First-principles data

formula; system; theory; remark; result
bare tetragonal SrTiO3(001), TiO2-ended; ordered monolayer of the amine C10H6F17N (R-NH2 → RNH2*, R = 1H,1H,2H,2H-perfluorodecyl), 1.65 molecules per square nanometre, with 1 in the computational cell; r2SCAN+rVV10 on rev-vdW-DF2 geometries; not checked against measurements; reaction energy per molecule (from the uncoated surface and the gas, negative if favourable) -2.41 eV
clean Pt(111) single-crystal surface; ordered monolayer of the phosphonic acid C18H39O3P (R-PO(OH)2 → RPO3H* + ½ H2, R = octadecyl), 5 molecules per square nanometre, with 1 in the computational cell; r2SCAN+rVV10 on rev-vdW-DF2 geometries; "not checked against measurements; includes a rearrangement of the surface"; reaction energy per molecule (from the uncoated surface and the gas, negative if favourable) -2.48 eV
bare rutile TiO2(110); ordered monolayer of the thiol C6H5F9S (R-SH → RS* + H*, R = 1H,1H,2H,2H-perfluorohexyl, H* on a surface anion), 3.49 molecules per nm², 2 per cell; BEEF-vdW on rev-vdW-DF2 geometries; "not checked against measurements; sensitive to the slab's thickness; protons moved, so the layer isn't quite the equation's product"; reaction energy per molecule (from the uncoated surface and the gas, negative if favourable) -1.00 eV
clean Ta(110) single-crystal surface; ordered monolayer of the phosphonic acid C4H11O3P (R-PO(OH)2 → RPO3* + H2, R = butyl), 5.21 molecules per square nanometre, with 2 in the computational cell; r2SCAN+rVV10 on rev-vdW-DF2 geometries; not checked against measurements; "reaction energy per molecule (from the uncoated surface and the gas, negative if favourable) -4.20 eV; work function of the uncoated surface 5.02 eV"